Computed values

1. Sc2CdO4 (P-42m): MACE-MPA-0 (machine-learned potential) (remark: without LO-TO splitting) top zone-centre optical mode 612 1/cm